Computed values

Co₂NiPt (P4/mmm) | PBEsol | computed band gap: 0.0 eV
Hg₃Se₅TeZn₃ (P3m1) | PET-OMAD-S (machine-learned potential) | lowest optical phonon at the zone centre (negative if imaginary): 17.55 cm⁻¹